Calculated properties

hydrogen interstitial defect in a-In-Zn-O, In/Zn = 1/1 was studied in r2SCAN (remark: a learned potential made the glass; not checked against measurements), where its σ over sites of the lowest single-hop barrier, proton hopping to another O, charge +1 equals 0.28 eV.
Within r2SCAN, H_O (one H on an O site) in amorphous In-Ga-Zn oxide with In:Ga:Zn = 5:1:6 (remark: a learned potential made the glass; not checked against measurements; in r2SCAN it would probably ionise first at some sites) is found to have a σ_sites of the minimum single-hop barrier for H moving from a metal to a hydroxyl, q = +1 of 0.30 eV and a lowest single-hop barrier, standard deviation over sites (q = +1, H moves among the metals) of 0.42 eV.
the V_O+H complex in a-InGaO with In:Ga = 2:1 was studied in HSE06 (relaxed in HSE06) (remark: a learned potential made the glass; not checked against measurements; in r2SCAN it would probably ionise first at some sites), where its lowest single-hop barrier, standard deviation over sites (q = +1, H moves among the metals) equals 0.66 eV and its σ_sites of the minimum single-hop barrier for H moving from a metal to a hydroxyl, q = +1 equals 0.34 eV.
Within HSE06, the V_O+H complex in a-InZnO with In:Zn = 1:5 (remark: a learned potential made the glass; not checked against measurements) is found to have a lowest single-hop barrier, standard deviation over sites (q = +1, H moves among the metals) of 0.62 eV.
hydrogen interstitial defect in a-Ga-Zn-O, Ga/Zn = 1/1 was studied in DD-PBE0 (remark: a learned potential made the glass; not checked against measurements), where its σ over sites of the lowest single-hop barrier, proton hopping to another O, charge +1 equals 0.29 eV.
Within HISS, interstitial H in a non-crystalline In-Ga-Zn mixed oxide (In:Ga:Zn = 3:1:2 by moles of metal) (remark: a learned potential made the glass; not checked against measurements; in r2SCAN it would probably ionise first at some sites) is found to have a lowest single-hop barrier, standard deviation over sites (q = -1, H moves among the metals) of 0.45 eV.
oxygen vacancy (V_O) in amorphous InGaZnO₄ quenched at 3 K/ps was studied in DD-PBE0 (remark: a learned potential made the glass; not checked against measurements), where its inter-site standard deviation of the lowest single-step vacancy migration energy, charge +2 equals 0.41 eV.
Within HISS, the V_O+H complex in a-InZnO with In:Zn = 5:1 (remark: a learned potential made the glass; not checked against measurements; only 10 of 21 sites gave a value; in r2SCAN it would probably ionise first at most sites) is found to have a lowest single-hop barrier, standard deviation over sites (q = +1, H moves among the metals) of 0.63 eV.
an O vacancy holding two H in amorphous In-Ga-Zn oxide (In:Ga:Zn = 2:1:3) was studied in HSE06 (remark: a learned potential made the glass; not checked against measurements), where its lowest single-hop barrier, standard deviation over sites (q = 0, H moves among the metals) equals 0.60 eV.
oxygen vacancy in 1:2:1 amorphous In-Ga-Zn oxide (In:Ga:Zn cation ratio) was studied in HSE06 (remark: a learned potential made the glass; not checked against measurements), where its inter-site standard deviation of the lowest single-step vacancy migration energy, charge +2 equals 0.38 eV.
oxygen vacancy in 10:1:1 amorphous In-Ga-Zn oxide (In:Ga:Zn cation ratio) was studied in DD-PBE0 (remark: a learned potential made the glass; not checked against measurements; only 11 of 28 sites gave a value; in r2SCAN it would probably ionise first at most sites; a larger cell would probably lower r2SCAN's barrier at most sites), where its inter-site standard deviation of the lowest single-step vacancy migration energy, charge 0 equals 0.70 eV.
two H sitting in one O vacancy of amorphous In-Ga oxide having In:Ga = 1:2 was studied in HISS (remark: a learned potential made the glass; not checked against measurements; a larger cell would probably lower r2SCAN's barrier at some sites), where its standard deviation across sites of the lowest single-step barrier for H₂ formation from two metal-bound H atoms in charge state 0 equals 0.71 eV and its SD across sites of the lowest single-hop Ea (2 M–H → M–H + OH, charge state 0) equals 0.71 eV.
Within HSE06, interstitial H in amorphous Ga-Zn oxide (Ga:Zn = 1:5) (remark: a learned potential made the glass; not checked against measurements; a larger cell would probably lower r2SCAN's barrier at most sites) is found to have a σ_sites of the minimum single-hop barrier for H moving from a metal to a hydroxyl, q = -1 of 0.25 eV.
Within HSE06 (relaxed in HSE06), interstitial H in a non-crystalline In-Ga-Zn mixed oxide (In:Ga:Zn = 4:2:3 by moles of metal) (remark: a learned potential made the glass; not checked against measurements; in r2SCAN it would probably ionise first at some sites) is found to have a lowest single-hop barrier, standard deviation over sites (q = -1, H moves among the metals) of 0.44 eV.
Within r2SCAN, interstitial H in amorphous In-Ga-Zn oxide (In:Ga:Zn = 4:1:1) (remark: a learned potential made the glass; not checked against measurements; in r2SCAN it would probably ionise first at some sites) is found to have a lowest single-hop barrier, standard deviation over sites (q = -1, H moves among the metals) of 0.36 eV.
Within HSE06 (relaxed in HSE06), oxygen vacancy in amorphous Ga–Zn–O (Ga:Zn = 1:2) (remark: a learned potential made the glass; not checked against measurements) is found to have an inter-site standard deviation of the lowest single-step vacancy migration energy, charge +2 of 0.32 eV.